Simulation summary

defect stannite zinc gallium sulfide was studied in r2SCAN meta-GGA, where its avg. Bader charge (Zn) equals 0.95 e, its avg. Bader charge (Ga) equals 1.32 e and its avg. Bader charge (S) equals -0.90 e.

monoclinic Cs2K3TlBr6 [C2/m] was studied in r²SCAN+rVV10, where its avg. Bader charge (Cs) equals 0.82 e, its avg. Bader charge (K) equals 0.84 e, its avg. Bader charge (Tl) equals 0.68 e and its avg. Bader charge (Br) equals -0.81 e.

CoPd2S4 [Imma] was studied in r2SCAN meta-GGA, where its avg. Bader charge (Co) equals 0.79 e, its avg. Bader charge (Pd) equals 0.43 e and its avg. Bader charge (S) equals -0.41 e.

Within r²SCAN+rVV10, SrTcO4I [C2/m] is found to have an avg. Bader charge (Sr) of 1.67 e, an avg. Bader charge (Tc) of 2.64 e, an avg. Bader charge (O) of -0.90 e and an avg. Bader charge (I) of -0.71 e.